DFT results

Calculations on diffusion of bismuth in bulk copper with r²SCAN (remark: this method missed its lab check) yield a migration barrier of the pair of substitutional Bi and a vacancy on Cu sites of 0.91 eV.